DFT results

interstitial F in the Σ5 (210)[001] symmetric tilt GB of CaF2-structured NiSi₂, most favorable segregation site, 1 solute per 1.30 nm² by DFT-r2SCAN -> shortest F-Ni distance from the solute 2.18 Å